PBEsol gives a neutral vacant O site (Vac_O) (site 2 of 4) in Q-phase sodium niobate (40-atom simulation cell) (remark: doubtful: a label or description may not fit the structure that was computed) a calculated largest gap near EF of 2.118 eV. In experiments on undoped NaNbO3 (orthorhombic, Pmc21), the optical gap is 3.52 eV (powder, diffuse reflectance Tauc plot).

HISS predicts that trigonal PtSnSe₄ [P3̄m1] has an electronic density of states near the Fermi level (within about 0.4 eV) of 0.080 states/eV per atom.

PBEsol predicts that rhombohedral LuNa₃Cl₆ [R3̄] has a static dielectric constant of 6.6.

r2SCAN predicts that tetragonal Fe₄RuV₅ [P4/mmm] (remark: doubtful) has an E_f of -0.11 eV/atom.